DFT results

With RPBE+U, we obtain for TaNbV2O10 (space group Pm) a hole effective mass (harmonic mean over directions) of 2.659 m₀.
Calculations on CSi9 (space group I-4m2) with GFN1-xTB (tight binding) yield a frequency of the lowest Γ-point optical mode (negative values denote imaginary frequencies) of 102.3 cm⁻¹.